Computed values

HSE run on IGZO (InGaZnO4) [P2/m, No. 10], Hf_In–V_Ga, with its cations ordered, on the In site with 6 O neighbours at a mean 2.19 Å, net spin 1 μB at charge -1 and 0 μB at charge -2 (remark: such values missed their lab check) finished: lattice relaxation energy in charge state -1, starting from the relaxed structure of charge state -2 = 0.89 eV, electron–phonon coupling strength (Huang–Rhys factor) in charge state -1, from the geometry of charge state -2 = 34, effective phonon frequency ħΩ for charge state -1 in the -1/-2 configuration coordinate diagram = 21 meV, lattice relaxation energy in charge state -2, starting from the relaxed structure of charge state -1 = 1.29 eV, electron–phonon coupling strength (Huang–Rhys factor) in charge state -2, from the geometry of charge state -1 = 40, effective phonon frequency ħΩ for charge state -2 in the -1/-2 configuration coordinate diagram = 28 meV
r²SCAN run on cobalt disilicide (CoSi2) [Fm-3m, No. 225], F interstitial migration, at the highest saddle for diffusion in three dimensions, F next to 1 Si and 1 Co (remark: rough, from a coarse k-mesh) finished: Ω_rel = 12.7 Å³
DD-PBE0 on r²SCAN geometries run on Ta atom dissolved interstitially in amorphous Si2N2O, charge 0, mean over cells' lowest sites (remark: not checked against measurements; a learned potential made the glass; the guest binds to a flaw of the glass in some cells) finished: insertion energy relative to an isolated Ta atom = -5.52 eV
DD-PBE0 on HSE06 geometries run on aluminum nitride (AlN), Cr_Al center, charge -2, spin 5/2, about C3v symmetry, nucleus: Al with 4 N at 1.82 to 1.91 Å, 3.16 Å from the atom with the most spin, mean of 3 alike (remark: the isotropic part lacks core polarization) finished: a_iso(²⁷Al) = 3.12 MHz, ²⁷Al anisotropic hyperfine constant b (A∥ = a + 2b) = 0.51 MHz